Calculated properties

- La8SnSb3Te4 [R-3m, No. 166], neutral antimony-on-tellurium antisite (Sb_Te) (site 1 of 2), 32 atoms/cell: DFT (PBEsol) electronic DOS in a window of about ±0.4 eV centered on the Fermi energy 0.387 states/eV per atom
- CaCuO2 [P4/mmm], Ag substituting for Ca, 1 in 8: SOGGA electronic DOS in a window of about ±0.4 eV centered on the Fermi energy 0.358 states/eV per atom
- PtNi3GeSi3 [R3, No. 146]: DFT (PBEsol) electronic DOS in a window of about ±0.4 eV centered on the Fermi energy 0.402 states/eV per atom
- Ti7NbMo2Ni2 [I4mm, No. 107]: DFT (PBEsol) electronic DOS in a window of about ±0.4 eV centered on the Fermi energy 1.264 states/eV per atom, maximum phonon frequency at Γ (simulation cell) 273.7 cm⁻¹, mixing energy relative to Ti4MoNi and Nb4MoNi in the P4/mmm structure 5.344 meV per atom
- SrLaAuIn [F-43m, No. 216], lanthanum-site calcium (Ca_La), 1 out of 8: DFT (r2SCAN) electronic DOS in a window of about ±0.4 eV centered on the Fermi energy 0.637 states/eV per atom
- Ti5Nb5Mo2 [C2/m, No. 12]: DFT (r2SCAN) electronic DOS in a window of about ±0.4 eV centered on the Fermi energy 1.359 states/eV per atom
- B27-TiB, boron-site selenium (Se_B), 1 out of 16: DFT (PBEsol) electronic DOS in a window of about ±0.4 eV centered on the Fermi energy 0.495 states/eV per atom
- AgNiPtO4 [Imma], neutral Ag vacancy, 28-atom cell: hybrid DFT (HSE06) electronic DOS in a window of about ±0.4 eV centered on the Fermi energy 0.162 states/eV per atom, DOS spin polarization near EF 77.05 %, total spin moment per cell 3 μ_B, largest atomic spin magnetic moment 1.068 μ_B
- FeCo3Ga2 [P-3m1]: DFT (PBEsol) electronic DOS in a window of about ±0.4 eV centered on the Fermi energy 0.534 states/eV per atom, DOS spin polarization near EF -1.36 %, VRH shear modulus G 88.66 GPa, isotropic Young's modulus in the Voigt–Reuss–Hill (VRH) scheme 233.2 GPa, elastic stiffness c11 367.4 GPa, elastic stiffness c12 148.3 GPa
- V3S4 [P63/m]: DFT-LDA electronic DOS in a window of about ±0.4 eV centered on the Fermi energy 0.598 states/eV per atom
- La2AuSb4 [P-4m2, No. 115]: MVS electronic DOS in a window of about ±0.4 eV centered on the Fermi energy 0.387 states/eV per atom
- Ba6In2O [P2_1/c, No. 14], neutral missing oxygen atom (v_O), 36 atoms/cell: DFT (PBEsol) electronic DOS in a window of about ±0.4 eV centered on the Fermi energy 0.955 states/eV per atom